Simulation summary

| compound | case | method | remark | result |
|---|---|---|---|---|
| bare Cu(111) | reaction Hf(OtBu)4 → C16H35HfO4* + H* (by C-H scission; Hf(OtBu)4 = tetrakis(tert-butoxo)hafnium) at a full inhibitor layer of pyridine (bound by pyridine → C5H4N* + ½ H2; 4.7 per nm²), less one molecule per cell,, 1.48 nm² cell | rev-vdW-DF2//r2SCAN+rVV10 | not checked against measurements | apparent barrier (transition state vs. separated reactants) 1.15 eV; activation energy from the adsorbed state 1.94 eV; shift of the transition-state energy by the inhibitor, inhibited less uninhibited surface, each at its best site 0.68 eV; energy change of reaction from isolated reactants to adsorbed products 0.80 eV |
| a-Al2O3 with an OH site density of 7.2 sites/nm² | reaction O-H* + MoCl5 → O-MoCl4* + HCl at a full inhibitor layer of iodoethane (bound by EtI + H* → C2H5* + HI; 4.5 per nm²), supercell area of 1.11 nm² | rev-vdW-DF2//r2SCAN+rVV10 | not checked against measurements; from a constrained structure, not a true saddle; one patch of a glass that a learned potential made; the slab has a lower form | apparent barrier (transition state vs. separated reactants) 0.48 eV; activation energy from the adsorbed state 1.58 eV; shift of the transition-state energy by the inhibitor, inhibited less uninhibited surface, each at its best site 1.50 eV |